cleavage of nitrogen from surface-bound HCN, with CH and N both staying adsorbed, on C54-TiSi<sub>2</sub>(111) terminated by silicon was studied in r²SCAN+rVV10//rev-vdW-DF2 (remark: the same calculation in rev-vdW-DF2 missed its lab check), where its activation barrier relative to the adsorbed reactant equals 1.13 eV and its apparent activation barrier, referenced to the gas-phase reactant equals -0.55 eV. the elementary step *PO → *O + *P on the Al-terminated (110) surface of Al<sub>3</sub>Ta was studied in rev-vdW-DF2 (remark: this method missed its lab check; the saddle is mainly another motion than the bond's breaking), where its activation barrier relative to the adsorbed reactant equals 0.15 eV. decomposition of adsorbed CF<sub>3</sub>C(O)<sub>2</sub>CC(CF<sub>3</sub>)O to adsorbed CC(CF<sub>3</sub>)O and adsorbed CF<sub>3</sub>C(O)O on the Rh(211) surface was studied in r²SCAN+rVV10//rev-vdW-DF2 (remark: the same calculation in rev-vdW-DF2 missed its lab check; the slab's lower magnetic state isn't used), where its activation barrier relative to the adsorbed reactant equals 0.32 eV. the reaction CHCHCHCHC* → CHCCHCHC* + H* on Al-terminated γ-TiAl(110) was studied in r²SCAN+rVV10//rev-vdW-DF2 (remark: the same calculation in rev-vdW-DF2 missed its lab check; the surface itself rearranges; the slab's lower magnetic state isn't used), where its activation barrier relative to the adsorbed reactant equals 1.53 eV.